Task: estimate the r2SCAN result for V-phase Sc₂AlSi₂.
Answer: resistivity at 300 K of a square wire 8 nm wide in r2SCAN, with any correction for spin-orbit coupling 45.3 μΩ cm, Drude lifetime of the electrons at 300 K in r2SCAN, with any correction for spin-orbit coupling 16.5 fs, phonon-limited resistivity at 77 K by Ziman's formula in r2SCAN, with any correction for spin-orbit coupling 2.36 μΩ cm, plasma energy in r2SCAN, with any correction for spin-orbit coupling 3.33 eV, rise of the phonon-limited resistivity with temperature at 300 K 0.408 % per K and ratio of the highest to the lowest resistivity by direction in r2SCAN, with any correction for spin-orbit coupling 1.20

Task: estimate the r2SCAN result for SrGa2Al2 [I4/mmm].
Answer: resistivity at 300 K of a square wire 8 nm wide in r2SCAN, with any correction for spin-orbit coupling 38.9 μΩ cm, Drude lifetime of the electrons at 300 K in r2SCAN, with any correction for spin-orbit coupling 9.8 fs, phonon-limited resistivity at 77 K by Ziman's formula in r2SCAN, with any correction for spin-orbit coupling 4.36 μΩ cm, plasma energy in r2SCAN 4.41 eV, rise of the phonon-limited resistivity with temperature at 300 K in r2SCAN, with any correction for spin-orbit coupling 0.362 % per K and ratio of the highest to the lowest resistivity by direction in r2SCAN, with any correction for spin-orbit coupling 2.80

Task: estimate the r2SCAN result for tetragonal Y₂InGa₂ [P4/mbm, No. 127] (spin-orbit: if heavy).
Answer: resistivity at 300 K of a square wire 8 nm wide in r2SCAN, with any correction for spin-orbit coupling 62.1 μΩ cm

Q: What does r2SCAN give for hexagonal Sc₄GeN₃ [P6₃/mmc, No. 194]?
A: The resistivity at 300 K of a square wire 8 nm wide in r2SCAN, with any correction for spin-orbit coupling is 43.9 μΩ cm, the Drude lifetime of the electrons at 300 K in r2SCAN, with any correction for spin-orbit coupling is 13.2 fs, the phonon-limited resistivity at 77 K by Ziman's formula in r2SCAN, with any correction for spin-orbit coupling is 6.76 μΩ cm, the plasma energy in r2SCAN is 3.37 eV, the rise of the phonon-limited resistivity with temperature at 300 K in r2SCAN, with any correction for spin-orbit coupling is 0.358 % per K and the ratio of the highest to the lowest resistivity by direction in r2SCAN, with any correction for spin-orbit coupling is 9.24.

Task: estimate the r2SCAN result for orthorhombic SrRh₂Ga₅ [Immm, No. 71].
Answer: resistivity at 300 K of a square wire 8 nm wide in r2SCAN, with any correction for spin-orbit coupling 47.3 μΩ cm, Drude lifetime of the electrons at 300 K 4.64 fs, phonon-limited resistivity at 77 K by Ziman's formula in r2SCAN, with any correction for spin-orbit coupling 9.36 μΩ cm, plasma energy in r2SCAN 4.93 eV, rise of the phonon-limited resistivity with temperature at 300 K in r2SCAN, with any correction for spin-orbit coupling 0.343 % per K and ratio of the highest to the lowest resistivity by direction in r2SCAN, with any correction for spin-orbit coupling 1.46

Q: What does r2SCAN give for rhombohedral Zr₂CO [R3̄m, No. 166]?
A: The resistivity at 300 K of a square wire 8 nm wide in r2SCAN, with any correction for spin-orbit coupling is 23.2 μΩ cm, the Drude lifetime of the electrons at 300 K in r2SCAN, with any correction for spin-orbit coupling is 8.5 fs, the phonon-limited resistivity at 77 K by Ziman's formula in r2SCAN, with any correction for spin-orbit coupling is 1.42 μΩ cm, the plasma energy in r2SCAN, with any correction for spin-orbit coupling is 5.85 eV, the rise of the phonon-limited resistivity with temperature at 300 K in r2SCAN, with any correction for spin-orbit coupling is 0.424 % per K and the ratio of the highest to the lowest resistivity by direction in r2SCAN, with any correction for spin-orbit coupling is 3.36.

Q: What does r2SCAN give for tetragonal Ca₂Pd₆As₂P₃ [I4/mmm, No. 139]?
A: The resistivity at 300 K of a square wire 8 nm wide in r2SCAN, with any correction for spin-orbit coupling is 48.6 μΩ cm, the Drude lifetime of the electrons at 300 K in r2SCAN, with any correction for spin-orbit coupling is 6.7 fs, the phonon-limited resistivity at 77 K by Ziman's formula in r2SCAN, with any correction for spin-orbit coupling is 7.25 μΩ cm, the plasma energy in r2SCAN, with any correction for spin-orbit coupling is 4.44 eV, the rise of the phonon-limited resistivity with temperature at 300 K is 0.352 % per K and the ratio of the highest to the lowest resistivity by direction in r2SCAN, with any correction for spin-orbit coupling is 1.00.

Q: What does r2SCAN give for orthorhombic Ti₃C₂N [Immm, No. 71]?
A: The resistivity at 300 K of a square wire 8 nm wide in r2SCAN, with any correction for spin-orbit coupling is 18.8 μΩ cm, the Drude lifetime of the electrons at 300 K in r2SCAN, with any correction for spin-orbit coupling is 12.7 fs, the phonon-limited resistivity at 77 K by Ziman's formula in r2SCAN, with any correction for spin-orbit coupling is 0.57 μΩ cm, the plasma energy in r2SCAN, with any correction for spin-orbit coupling is 5.40 eV, the rise of the phonon-limited resistivity with temperature at 300 K in r2SCAN, with any correction for spin-orbit coupling is 0.518 % per K and the ratio of the highest to the lowest resistivity by direction in r2SCAN, with any correction for spin-orbit coupling is 1.17.

Q: What does r2SCAN give for Mg16CdAl12 [I-43m]?
A: The resistivity at 300 K of a square wire 8 nm wide in r2SCAN, with any correction for spin-orbit coupling is 38.8 μΩ cm, the Drude lifetime of the electrons at 300 K in r2SCAN, with any correction for spin-orbit coupling is 14.3 fs, the phonon-limited resistivity at 77 K by Ziman's formula in r2SCAN, with any correction for spin-orbit coupling is 2.08 μΩ cm, the plasma energy in r2SCAN, with any correction for spin-orbit coupling is 4.63 eV, the rise of the phonon-limited resistivity with temperature at 300 K in r2SCAN, with any correction for spin-orbit coupling is 0.379 % per K and the ratio of the highest to the lowest resistivity by direction in r2SCAN, with any correction for spin-orbit coupling is 1.00.

Task: estimate the r2SCAN result for orthorhombic Ca₂PdZn₂ [Immm, No. 71].
Answer: resistivity at 300 K of a square wire 8 nm wide in r2SCAN, with any correction for spin-orbit coupling 27.3 μΩ cm, Drude lifetime of the electrons at 300 K in r2SCAN, with any correction for spin-orbit coupling 10.8 fs, phonon-limited resistivity at 77 K by Ziman's formula in r2SCAN, with any correction for spin-orbit coupling 3.76 μΩ cm, plasma energy in r2SCAN, with any correction for spin-orbit coupling 4.79 eV, rise of the phonon-limited resistivity with temperature at 300 K 0.350 % per K and ratio of the highest to the lowest resistivity by direction in r2SCAN, with any correction for spin-orbit coupling 1.88

Task: estimate the r2SCAN result for hexagonal Sc₃SeS₂ [P6₃mc, No. 186] (spin-orbit: if heavy).
Answer: resistivity at 300 K of a square wire 8 nm wide in r2SCAN, with any correction for spin-orbit coupling 60.9 μΩ cm

Task: estimate the r2SCAN result for hexagonal Mg₂Ga [P6̄2c, No. 190].
Answer: resistivity at 300 K of a square wire 8 nm wide in r2SCAN, with any correction for spin-orbit coupling 38.3 μΩ cm, Drude lifetime of the electrons at 300 K in r2SCAN, with any correction for spin-orbit coupling 8.7 fs, phonon-limited resistivity at 77 K by Ziman's formula in r2SCAN, with any correction for spin-orbit coupling 6.01 μΩ cm, plasma energy in r2SCAN, with any correction for spin-orbit coupling 4.22 eV, rise of the phonon-limited resistivity with temperature at 300 K in r2SCAN, with any correction for spin-orbit coupling 0.353 % per K and ratio of the highest to the lowest resistivity by direction 1.26

Q: What does r2SCAN give for rhombohedral NbMo₂C₂ [R3̄m, No. 166]?
A: The resistivity at 300 K of a square wire 8 nm wide in r2SCAN, with any correction for spin-orbit coupling is 30.1 μΩ cm, the Drude lifetime of the electrons at 300 K in r2SCAN, with any correction for spin-orbit coupling is 5.5 fs, the phonon-limited resistivity at 77 K by Ziman's formula in r2SCAN, with any correction for spin-orbit coupling is 3.31 μΩ cm, the plasma energy in r2SCAN, with any correction for spin-orbit coupling is 5.88 eV, the rise of the phonon-limited resistivity with temperature at 300 K in r2SCAN, with any correction for spin-orbit coupling is 0.401 % per K and the ratio of the highest to the lowest resistivity by direction in r2SCAN, with any correction for spin-orbit coupling is 1.58.

Q: What does r2SCAN give for orthorhombic Zr₃GaN [Cmcm, No. 63]?
A: The resistivity at 300 K of a square wire 8 nm wide in r2SCAN, with any correction for spin-orbit coupling is 23.7 μΩ cm, the Drude lifetime of the electrons at 300 K in r2SCAN, with any correction for spin-orbit coupling is 9.9 fs, the phonon-limited resistivity at 77 K by Ziman's formula in r2SCAN, with any correction for spin-orbit coupling is 4.40 μΩ cm, the plasma energy in r2SCAN, with any correction for spin-orbit coupling is 3.84 eV, the rise of the phonon-limited resistivity with temperature at 300 K is 0.380 % per K and the ratio of the highest to the lowest resistivity by direction in r2SCAN, with any correction for spin-orbit coupling is 5.23.

Q: What does r2SCAN give for orthorhombic Y₅In₂O₂ [Imma, No. 74]?
A: The resistivity at 300 K of a square wire 8 nm wide in r2SCAN, with any correction for spin-orbit coupling is 89.8 μΩ cm, the Drude lifetime of the electrons at 300 K in r2SCAN, with any correction for spin-orbit coupling is 12.0 fs, the phonon-limited resistivity at 77 K by Ziman's formula in r2SCAN, with any correction for spin-orbit coupling is 20.49 μΩ cm, the plasma energy in r2SCAN is 1.92 eV, the rise of the phonon-limited resistivity with temperature at 300 K in r2SCAN, with any correction for spin-orbit coupling is 0.360 % per K and the ratio of the highest to the lowest resistivity by direction in r2SCAN, with any correction for spin-orbit coupling is 2.31.

Task: estimate the r2SCAN result for tetragonal CaMg₈Pd₄ [I4/mmm, No. 139].
Answer: resistivity at 300 K of a square wire 8 nm wide in r2SCAN, with any correction for spin-orbit coupling 22.2 μΩ cm, Drude lifetime of the electrons at 300 K in r2SCAN, with any correction for spin-orbit coupling 18.7 fs, phonon-limited resistivity at 77 K by Ziman's formula in r2SCAN, with any correction for spin-orbit coupling 1.40 μΩ cm, plasma energy in r2SCAN, with any correction for spin-orbit coupling 5.49 eV, rise of the phonon-limited resistivity with temperature at 300 K in r2SCAN, with any correction for spin-orbit coupling 0.365 % per K and ratio of the highest to the lowest resistivity by direction in r2SCAN, with any correction for spin-orbit coupling 2.05

Q: What does r2SCAN give for Tb4GaS3 [Pm-3m]?
A: The resistivity at 300 K of a square wire 8 nm wide in r2SCAN, with any correction for spin-orbit coupling is 39.2 μΩ cm, the Drude lifetime of the electrons at 300 K is 19.9 fs, the phonon-limited resistivity at 77 K by Ziman's formula in r2SCAN, with any correction for spin-orbit coupling is 3.23 μΩ cm, the plasma energy in r2SCAN is 3.55 eV, the rise of the phonon-limited resistivity with temperature at 300 K in r2SCAN, with any correction for spin-orbit coupling is 0.362 % per K and the ratio of the highest to the lowest resistivity by direction in r2SCAN, with any correction for spin-orbit coupling is 1.00.

Q: What does r2SCAN give for orthorhombic MgTi₃N₄ [Cmmm, No. 65]?
A: The resistivity at 300 K of a square wire 8 nm wide in r2SCAN, with any correction for spin-orbit coupling is 36.3 μΩ cm, the Drude lifetime of the electrons at 300 K in r2SCAN, with any correction for spin-orbit coupling is 6.4 fs, the phonon-limited resistivity at 77 K by Ziman's formula in r2SCAN, with any correction for spin-orbit coupling is 2.54 μΩ cm, the plasma energy in r2SCAN, with any correction for spin-orbit coupling is 5.11 eV, the rise of the phonon-limited resistivity with temperature at 300 K in r2SCAN, with any correction for spin-orbit coupling is 0.439 % per K and the ratio of the highest to the lowest resistivity by direction in r2SCAN, with any correction for spin-orbit coupling is 1.02.

Task: estimate the r2SCAN result for tetragonal La₄Ge₂As [I4̄2d, No. 122].
Answer: resistivity at 300 K of a square wire 8 nm wide in r2SCAN, with any correction for spin-orbit coupling 304.5 μΩ cm, Drude lifetime of the electrons at 300 K 5.33 fs, phonon-limited resistivity at 77 K by Ziman's formula in r2SCAN, with any correction for spin-orbit coupling 59.21 μΩ cm, plasma energy in r2SCAN 1.78 eV, rise of the phonon-limited resistivity with temperature at 300 K in r2SCAN, with any correction for spin-orbit coupling 0.345 % per K and ratio of the highest to the lowest resistivity by direction in r2SCAN, with any correction for spin-orbit coupling 1.19

Task: estimate the r2SCAN result for anti-NiAs-type NbN.
Answer: resistivity at 300 K of a square wire 8 nm wide in r2SCAN, with any correction for spin-orbit coupling 31.4 μΩ cm, Drude lifetime of the electrons at 300 K in r2SCAN, with any correction for spin-orbit coupling 28.5 fs, phonon-limited resistivity at 77 K by Ziman's formula in r2SCAN, with any correction for spin-orbit coupling 1.26 μΩ cm, plasma energy in r2SCAN, with any correction for spin-orbit coupling 3.10 eV, rise of the phonon-limited resistivity with temperature at 300 K in r2SCAN, with any correction for spin-orbit coupling 0.457 % per K and ratio of the highest to the lowest resistivity by direction 1.27

Task: estimate the r2SCAN result for trigonal Y₃RuCu₂ [P3̄m1, No. 164] (spin-orbit: if heavy).
Answer: resistivity at 300 K of a square wire 8 nm wide in r2SCAN, with any correction for spin-orbit coupling 29.8 μΩ cm

Q: What does r2SCAN give for tetragonal LiTiGa₆ [P4/mmm, No. 123] (spin-orbit: if heavy)?
A: The resistivity at 300 K of a square wire 8 nm wide in r2SCAN, with any correction for spin-orbit coupling is 35.4 μΩ cm.

Task: estimate the r2SCAN result for monoclinic LiTi₂S₄ [C2/m, No. 12].
Answer: resistivity at 300 K of a square wire 8 nm wide in r2SCAN, with any correction for spin-orbit coupling 61.5 μΩ cm, Drude lifetime of the electrons at 300 K in r2SCAN, with any correction for spin-orbit coupling 7.5 fs, phonon-limited resistivity at 77 K by Ziman's formula 11.02 μΩ cm, plasma energy in r2SCAN, with any correction for spin-orbit coupling 2.94 eV, rise of the phonon-limited resistivity with temperature at 300 K in r2SCAN, with any correction for spin-orbit coupling 0.373 % per K and ratio of the highest to the lowest resistivity by direction in r2SCAN, with any correction for spin-orbit coupling 7.80

Task: estimate the r2SCAN result for monoclinic Pr₂Ni [C2/m, No. 12] (spin-orbit: if heavy).
Answer: resistivity at 300 K of a square wire 8 nm wide in r2SCAN, with any correction for spin-orbit coupling 153.4 μΩ cm